Calculated properties

r2SCAN+rVV10 with HSE06 band edges predicts that cubic AlP(100) contacted by cubic VN(100) (remark: this method failed a lab check: a barrier's change between two metals on one substrate) has a φBn of 1.06 eV and a φBp of 1.20 eV.

r2SCAN+rVV10 with HSE06 band edges predicts that cubic MgSe(100) contacted by cubic Fe₃O₄(100) (remark: this method failed a lab check: a barrier's change between two metals on one substrate) has a φBn of 1.04 eV and a φBp of 1.49 eV.

r2SCAN+rVV10 with HSE06 band edges predicts that trigonal Te(10-10) contacted by monoclinic NbAs₂(001) (remark: this method failed a lab check: a barrier's change between two metals on one substrate) has a φBn of 0.24 eV and a φBp of 0.17 eV.

r2SCAN+rVV10 with HSE06 band edges gives stannite Cu₂CdGeTe₄(001) contacted by cubic ScPd₃(100) (remark: this method failed a lab check: a barrier's change between two metals on one substrate) a φBn of 0.45 eV and a φBp of 0.08 eV.

r2SCAN with HSE06 band edges predicts that GaP(100) covered by MoRh₃ (remark: this method failed its lab check) has a φBn of 1.29 eV and a φBp of 0.95 eV.

r2SCAN+rVV10 with HSE06 band edges predicts that hexagonal MoTe₂(0001) contacted by cementite-type Cr₃C(010) (remark: this method failed a lab check: a barrier's change between two metals on one substrate) has a φBn of 0.58 eV and a φBp of 0.63 eV.

r2SCAN with HSE06 band edges predicts that Ge(110) covered by TiN (remark: this method failed its lab check) has a φBn of 0.72 eV and a φBp of -0.07 eV. In the lab, TiN on Ge shows a Schottky barrier for electrons of 0.18 eV (n-type, sputtered, annealed at 350 C, 1 nm Ti-Ge-N interlayer) and a Schottky barrier for holes of 0.5 eV (p-type, sputtered, annealed at 350 C, 1 nm Ti-Ge-N interlayer).

r2SCAN with HSE06 band edges predicts that Si(100) covered by CaSi, with H segregation (remark: this method failed its lab check) has a φBn of 0.60 eV and a φBp of 0.52 eV.

r2SCAN+rVV10 with HSE06 band edges gives tetragonal CuGaTe₂(110) contacted by trigonal Sb₂Te(0001) (remark: this method failed a lab check: a barrier's change between two metals on one substrate) a φBn of 0.79 eV and a φBp of 0.41 eV.

r2SCAN with HSE06 band edges predicts that AlP(001) covered by TaAl₃ (remark: this method failed its lab check) has a φBn of 0.02 eV and a φBp of 2.24 eV.

r2SCAN with HSE06 band edges gives AlP(110) covered by Ho (remark: this method failed a lab check: a barrier's change between two contacts on one III–V crystal; this method failed a lab check: a barrier's change between two nitrides or other such compounds on Si or Ge; 4f levels left out) a φBn of 0.39 eV and a φBp of 1.86 eV.

r2SCAN with HSE06 band edges gives Si(100) covered by PtSi, with Cl segregation (remark: this method failed its lab check) a φBn of 0.81 eV and a φBp of 0.31 eV.

r2SCAN with HSE06 band edges gives H-terminated diamond(111) covered by MnSb (remark: this method failed its lab check) a φBn of 4.82 eV and a φBp of 0.48 eV.

r2SCAN with HSE06 band edges gives AlSb(110) covered by Ni (remark: this method failed a lab check: a barrier's change between two contacts on one III–V crystal; this method failed a lab check: a barrier's change between two nitrides or other such compounds on Si or Ge) a φBn of 0.92 eV and a φBp of 0.65 eV.

r2SCAN with HSE06 band edges predicts that V3B2 on β-Ga2O3(100) (remark: this method failed its lab check) has a φBn of 0.14 eV and a φBp of 4.04 eV.

r2SCAN with HSE06 band edges predicts that diamond(110) covered by TaPd₂ (remark: this method failed its lab check) has a φBn of 4.22 eV and a φBp of 1.08 eV.